Calculated properties

[rev-vdW-DF2] BPS4 (P-42c): formation energy per atom = -0.30 eV per atom
[r2SCAN+rVV10] NiGaTe₂ (P3m1, #156): formation energy per atom = -0.30 eV per atom